First-principles data

Crystal	Symmetry	System	Functional	Remark	Result
Ti2HfNb2C5	R3m	-	HISS	-	N(E) within ~0.4 eV of E_F 0.184 states/eV per atom
Ti2Ge	I4/mcm	Al substituting for Ge, 1 in 8	r2SCAN	-	N(E) within ~0.4 eV of E_F 0.639 states/eV per atom
Ca2La2Ag8Si7Ge	Imma	distant pair	LDA	-	N(E) within ~0.4 eV of E_F 0.268 states/eV per atom
Y4FeZn3	P4/mmm	-	r2SCAN+rVV10	doubtful: the run may have ended in a false, metastable or unconverged electronic or spin state	N(E) within ~0.4 eV of E_F 0.927 states/eV per atom; degree of spin polarisation around E_F -26.64 %